Calculated properties

EAM (force field) run on FeCo3Ni in Cm, monoclinic, under biaxial strain of -1.5% in the (001) plane finished: volume = 11 Å³ per atom
PET-MAD-S 1.6 (machine-learned potential) run on NaAsF4 in R-3m, rhombohedral finished: lowest optical phonon at the zone centre (negative if imaginary) = -250.9 cm⁻¹